Simulation summary

Crystal  Case  Method  Remark  Bond length O-Si [Å]  Bond length O-Hf (to the adsorbate) [Å]
(101) face of alpha-cristobalite SiO2 carrying 4.9 hydroxyls per square nanometre as single silanols  surface O atom (bonded to Si, and to Hf of the adsorbate; 0.4 Å below the adsorbate-free surface's top heavy atom) beside the adsorbed product of the step O-H* + Hf(OEt)4 → O-Hf(OEt)3* + EtOH, surface coverage 0.61 nm⁻²  r2SCAN+rVV10  the product may have lower forms  1.59  1.97